Simulation summary

Sc5GaN6 [P-3m1, #164] was studied in DFT-r2SCAN, where its bulk modulus B equals 216 GPa.